* amorphous InGaZnO4 (cooled at 270 K/ps), In atom (neighbours O at 2.09, 2.16, 2.21, 2.24 and 2.25 Å; H at 1.97 Å; nearest metal In at 3.19 Å; 1.97 Å from the defect) at an O vacancy holding one H (charge 0; as H on metal; the missing O was bonded to 2 In and 1 Ga; nearest metals In at 2.0 Å, Zn at 2.2 Å, Zn at 2.6 Å, Zn at 2.7 Å and Ga at 2.9 Å): r²SCAN (remark: not checked against measurements; a learned potential made the glass; it may ionize in a larger cell; this method's Ga and In couplings were 30 to 70% too small in two measured radicals; the isotropic part lacks core polarization) ¹¹⁵In isotropic hyperfine coupling constant 46.3 MHz, ¹¹⁵In hyperfine interaction along the principal axis of weakest coupling 40.8 MHz, principal ¹¹⁵In hyperfine coupling constant of intermediate magnitude 41.9 MHz, ¹¹⁵In HFCC (largest-magnitude principal component) 56.3 MHz